{"compound": "ZrVTe4", "system": "substitutional Br impurity at the Te site (Br_{Te}) (next to 1 V and 2 Zr) in a sheet, 1 in 24", "method": "HSE06", "largest local magnetic moment (spin contribution) [μ_B]": 2.011}
{"compound": "V2W7", "space_group": "P-3m1", "method": "HSE06", "remark": "doubtful: it includes the strain energy of another functional's geometry", "E_f [eV/atom]": -0.09}
{"compound": "Fe4Co4Pt", "space_group": "Imm2", "method": "PET-OMat-S (machine-learned potential)", "incompressibility [GPa]": 154}
{"compound": "Hf2CN4", "space_group": "P-3m1", "method": "HSE06", "computed lowest direct bandgap [eV]": 3.837}
{"compound": "CuNiIrS4", "space_group": "Imma", "system": "substitutional Co impurity at the Ni site (Co_{Ni}), 1 in 4", "method": "optB88-vdW", "density of states within about 0.4 eV of the Fermi energy [states/eV per atom]": 0.512}
{"compound": "MoAl(001)", "space_group": "Fd-3m", "system": "9.3 Å film", "method": "PBEsol", "computed Eg [eV]": 0.00}
{"compound": "YbRhIn5", "space_group": "P4/mmm", "method": "r2SCAN+SOC", "remark": "doubtful: the average over energy may be far from the value at the Fermi level itself, and can even change the other way", "density of states within about 0.4 eV of the Fermi energy [states/eV per atom]": 1.395}
{"compound": "Hf2NiGe2(010)", "space_group": "C2/m", "system": "5.9 Å film", "method": "BLYP", "work function [eV]": 3.97}